DFT results

When Mg2Rh5GaSi2 in P4/mbm is calculated with r2SCAN, the 4d-projected local density of states at the Fermi level per eV per rhodium atom is 0.37, the 4s-projected local density of states at the Fermi level per eV per gallium atom is 0.017, the 4p-projected local density of states at the Fermi level per eV per gallium atom is 0.26 and the 3p-projected local density of states at the Fermi level per eV per silicon atom is 0.17. When MoNi12Zn3 in P4/mmm is calculated with r2SCAN, the 4d-projected local density of states at the Fermi level per eV per molybdenum atom is 0.70, the 3d-projected local density of states at the Fermi level per eV per nickel atom is 0.62 and the 3d-projected local density of states at the Fermi level per eV per zinc atom is 0.016. When Mn2Pt5Sn in Pbam is calculated with r2SCAN, the 3d-projected local density of states at the Fermi level per eV per manganese atom is 0.080, the 5d-projected local density of states at the Fermi level per eV per platinum atom is 0.12, the 5s-projected local density of states at the Fermi level per eV per tin atom is 0.027 and the 5p-projected local density of states at the Fermi level per eV per tin atom is 0.18. When Tb2Nb3Ge4 in Pnma is calculated with r2SCAN, the 5d-projected local density of states at the Fermi level per eV per terbium atom is 0.24, the 4d-projected local density of states at the Fermi level per eV per niobium atom is 0.63, the 4s-projected local density of states at the Fermi level per eV per germanium atom is 0.005 and the 4p-projected local density of states at the Fermi level per eV per germanium atom is 0.094. When Y3Ru2Sn3 in C2/m is calculated with r2SCAN, the 4d-projected local density of states at the Fermi level per eV per yttrium atom is 0.32, the 4d-projected local density of states at the Fermi level per eV per ruthenium atom is 0.71, the 5s-projected local density of states at the Fermi level per eV per tin atom is 0.051 and the 5p-projected local density of states at the Fermi level per eV per tin atom is 0.36. We ran r2SCAN on Mg2Pt8Sb in P4/mmm and found that its 5d-projected local density of states at the Fermi level per eV per platinum atom is 0.78, its 5s-projected local density of states at the Fermi level per eV per antimony atom is 0.033 and its 5p-projected local density of states at the Fermi level per eV per antimony atom is 0.29. We ran r2SCAN on Ti3Ni2Zn3 in P-62m and found that its 3d-projected local density of states at the Fermi level per eV per titanium atom is 1.17, its 3d-projected local density of states at the Fermi level per eV per nickel atom is 0.32 and its 3d-projected local density of states at the Fermi level per eV per zinc atom is 0.016. When Sr2MgAu3Al4 in P-4m2 is calculated with r2SCAN, the 4d-projected local density of states at the Fermi level per eV per strontium atom is 0.57, the 5d-projected local density of states at the Fermi level per eV per gold atom is 0.091 and the 3p-projected local density of states at the Fermi level per eV per aluminum atom is 0.60. When MnFeRhSi in F-43m is calculated with r2SCAN, the 3d-projected local density of states at the Fermi level per eV per manganese atom is 0.29, the 3d-projected local density of states at the Fermi level per eV per iron atom is 0.61, the 4d-projected local density of states at the Fermi level per eV per rhodium atom is 0.29 and the 3p-projected local density of states at the Fermi level per eV per silicon atom is 0.15. When Ce2Tc2Ge2C in C2/m is calculated with r2SCAN, the 5d-projected local density of states at the Fermi level per eV per cerium atom is 0.46, the 4f-projected local density of states at the Fermi level per eV per cerium atom is 1.17, the 4d-projected local density of states at the Fermi level per eV per technetium atom is 0.68, the 4s-projected local density of states at the Fermi level per eV per germanium atom is 0.019, the 4p-projected local density of states at the Fermi level per eV per germanium atom is 0.17 and the 2p-projected local density of states at the Fermi level per eV per carbon atom is 0.067. We ran r2SCAN on RhPdSb in P4/nmm and found that its 4d-projected local density of states at the Fermi level per eV per rhodium atom is 0.16, its 4d-projected local density of states at the Fermi level per eV per palladium atom is 0.13, its 5s-projected local density of states at the Fermi level per eV per antimony atom is 0.023 and its 5p-projected local density of states at the Fermi level per eV per antimony atom is 0.13. When BaSrMnCu2As2O2 in I4mm is calculated with r2SCAN, the 5d-projected local density of states at the Fermi level per eV per barium atom is 0.17, the 4d-projected local density of states at the Fermi level per eV per strontium atom is 0.12, the 3d-projected local density of states at the Fermi level per eV per manganese atom is 0.17, the 3d-projected local density of states at the Fermi level per eV per copper atom is 0.27, the 4s-projected local density of states at the Fermi level per eV per arsenic atom is 0.016 and the 4p-projected local density of states at the Fermi level per eV per arsenic atom is 0.65. We ran r2SCAN on EuScIn6 in P4/mmm and found that its 5d-projected local density of states at the Fermi level per eV per europium atom is 0.49, its 4f-projected local density of states at the Fermi level per eV per europium atom is 0.39, its 3d-projected local density of states at the Fermi level per eV per scandium atom is 0.82, its 5s-projected local density of states at the Fermi level per eV per indium atom is 0.080 and its 5p-projected local density of states at the Fermi level per eV per indium atom is 0.25. When PtCu15Zn4 in P4/mmm is calculated with r2SCAN, the 5d-projected local density of states at the Fermi level per eV per platinum atom is 0.22, the 3d-projected local density of states at the Fermi level per eV per copper atom is 0.097 and the 3d-projected local density of states at the Fermi level per eV per zinc atom is 0.007. When W3NiP4 in Pm is calculated with r2SCAN, the 5d-projected local density of states at the Fermi level per eV per tungsten atom is 1.02, the 3d-projected local density of states at the Fermi level per eV per nickel atom is 0.66 and the 3p-projected local density of states at the Fermi level per eV per phosphorus atom is 0.15. When Na3Sc2PaS6 in C2/m is calculated with r2SCAN, the 3d-projected local density of states at the Fermi level per eV per scandium atom is 1.17, the 6d-projected local density of states at the Fermi level per eV per protactinium atom is 0.42, the 5f-projected local density of states at the Fermi level per eV per protactinium atom is 1.75 and the 3p-projected local density of states at the Fermi level per eV per sulfur atom is 0.046. We ran r2SCAN on Y3Cu9Zn2 in Immm and found that its 4d-projected local density of states at the Fermi level per eV per yttrium atom is 1.04, its 3d-projected local density of states at the Fermi level per eV per copper atom is 0.089 and its 3d-projected local density of states at the Fermi level per eV per zinc atom is 0.010. When KZrS2 in R-3m is calculated with r2SCAN, the 4d-projected local density of states at the Fermi level per eV per zirconium atom is 1.28 and the 3p-projected local density of states at the Fermi level per eV per sulfur atom is 0.11. When AuInSb2 in P2/m is calculated with r²SCAN+rVV10, the 5d-projected local density of states at the Fermi level per eV per gold atom is 0.13, the 5s-projected local density of states at the Fermi level per eV per indium atom is 0.094, the 5p-projected local density of states at the Fermi level per eV per indium atom is 0.58, the 5s-projected local density of states at the Fermi level per eV per antimony atom is 0.065 and the 5p-projected local density of states at the Fermi level per eV per antimony atom is 0.38. We ran r2SCAN on CaMnAs2 in P4/nmm and found that its 3d-projected local density of states at the Fermi level per eV per calcium atom is 0.20, its 3d-projected local density of states at the Fermi level per eV per manganese atom is 0.024, its 4s-projected local density of states at the Fermi level per eV per arsenic atom is 0.014 and its 4p-projected local density of states at the Fermi level per eV per arsenic atom is 0.20. We ran r2SCAN on Rh4ZnAl5 in P4/mmm and found that its 4d-projected local density of states at the Fermi level per eV per rhodium atom is 0.38, its 3d-projected local density of states at the Fermi level per eV per zinc atom is 0.016 and its 3p-projected local density of states at the Fermi level per eV per aluminum atom is 0.18. We ran r2SCAN on Ti4GeC2S in P-6m2 and found that its 3d-projected local density of states at the Fermi level per eV per titanium atom is 0.66, its 4s-projected local density of states at the Fermi level per eV per germanium atom is 0.029, its 4p-projected local density of states at the Fermi level per eV per germanium atom is 0.30, its 2p-projected local density of states at the Fermi level per eV per carbon atom is 0.054 and its 3p-projected local density of states at the Fermi level per eV per sulfur atom is 0.043. When YMgAl4 in Immm is calculated with r2SCAN, the 4d-projected local density of states at the Fermi level per eV per yttrium atom is 0.80 and the 3p-projected local density of states at the Fermi level per eV per aluminum atom is 0.24. We ran r2SCAN on Ba2InIrO6 in Fm-3m and found that its 5d-projected local density of states at the Fermi level per eV per barium atom is 0.080, its 5s-projected local density of states at the Fermi level per eV per indium atom is 0.002, its 5p-projected local density of states at the Fermi level per eV per indium atom is 0.038, its 5d-projected local density of states at the Fermi level per eV per iridium atom is 2.19 and its 2p-projected local density of states at the Fermi level per eV per oxygen atom is 0.27.